* Ga1 In3 P1 Sb3 (R3m): PBEsol highest Γ-point phonon frequency of the simulation cell 281.9 1/cm, E_mix (ref. In3GaP4 and In3GaSb4, both P-43m) 35.89 meV atom⁻¹
* ZrSe2, sheet: GFN1-xTB (tight binding) highest Γ-point phonon frequency of the simulation cell 207.7 1/cm
* ordered Mg0.5Zn0.5O (P4/mmm): PBEsol highest Γ-point phonon frequency of the simulation cell 497.9 1/cm, E_mix (ref. MgO and ZnO, both Fm-3m) -9.028 meV atom⁻¹
* Co1 Pd3 Si8 (Pmmm): SevenNet-0 (machine-learned potential) highest Γ-point phonon frequency of the simulation cell 385.9 1/cm
* Ga1 Li1 Se2 (Cm): PBEsol highest Γ-point phonon frequency of the simulation cell 444.8 1/cm
* SbAs (R3m): LDA highest Γ-point phonon frequency of the simulation cell 201.6 1/cm
* defect chalcopyrite ZnGa2Se4 (I-4): PBE highest Γ-point phonon frequency of the simulation cell 240.6 1/cm
* ordered Mg0.75Zn0.25S (P-43m): PBE highest Γ-point phonon frequency of the simulation cell 332.5 1/cm, E_mix (ref. ZnS and MgS, both F-43m) 8.739 meV atom⁻¹
* Hf3 P2 Se3 (P-62m): PET-OMat-S (machine-learned potential) highest Γ-point phonon frequency of the simulation cell 268.3 1/cm
* Cd3 S1 Te3 Zn1 (R3m): r2SCAN highest Γ-point phonon frequency of the simulation cell 249.1 1/cm, E_mix (ref. Cd3ZnTe4 and Cd3ZnS4, both P-43m) 30.54 meV atom⁻¹
* Ge1 Hf2 O8 Si1 (Immm): MACE-MPA-0 (machine-learned potential) highest Γ-point phonon frequency of the simulation cell 801.8 1/cm
* Al1 In1 N4 Sc2 (Pmm2): PET-OMat-S+D3(BJ) (machine-learned potential) highest Γ-point phonon frequency of the simulation cell 669.8 1/cm
* 3C-SiC (F-43m): GFN1-xTB (tight binding) highest Γ-point phonon frequency of the simulation cell 712.9 1/cm
* K8 O12 Si3 Sn1 (Pm): SevenNet-0+D3(BJ) (machine-learned potential) highest Γ-point phonon frequency of the simulation cell 903.5 1/cm
* HfTa3Se7O (Pmm2): MACE-MPA-0 (machine-learned potential) highest Γ-point phonon frequency of the simulation cell 477.4 1/cm
* Ca2 Hg1 Sn1 (I4/mmm): PBE highest Γ-point phonon frequency of the simulation cell 190.3 1/cm
* Ge1 O6 Si2 (C2): MACE-MPA-0 (machine-learned potential) highest Γ-point phonon frequency of the simulation cell 1084 1/cm, E_mix (ref. SiO2 and GeO2, both P3221) 8.071 meV atom⁻¹
* Ga3 In1 P2 Sb2 (Fmm2): PBEsol highest Γ-point phonon frequency of the simulation cell 325.1 1/cm, E_mix (ref. In2PSb and Ga2PSb, both P-4m2) 8.49 meV atom⁻¹
* galena (PbS) (Fm-3m): PBE highest Γ-point phonon frequency of the simulation cell 108.8 1/cm
* Ba1 Mn2 O6 Sr1 (P-6m2): MACE-MPA-0+D3(BJ) (machine-learned potential) (remark: not the ground state) highest Γ-point phonon frequency of the simulation cell 661.7 1/cm
* LiAgNb2N3F3 (C2): PBEsol highest Γ-point phonon frequency of the simulation cell 1029 1/cm
* O3 Pb1 Ti1 (R3m): PBEsol highest Γ-point phonon frequency of the simulation cell 795.2 1/cm
* C3 Li2 Na1 (Imm2): r2SCAN highest Γ-point phonon frequency of the simulation cell 1943 1/cm, E_mix (ref. LiC and NaC, both Immm) 39.60 meV atom⁻¹
* ordered Mg0.5Cd0.5Te (P3m1): PBEsol highest Γ-point phonon frequency of the simulation cell 246.1 1/cm